Calculated properties

Mg2NiZn3 (space group R-3m) by r²SCAN -> volumetric mass density 5.619 g/cm³, average nearest-neighbor distance 2.642 angstrom, a 5.027 angstrom, length of lattice vector c 12.29 angstrom, ⟨dNN⟩ (Zn site, 6-fold coordination) 2.512 angstrom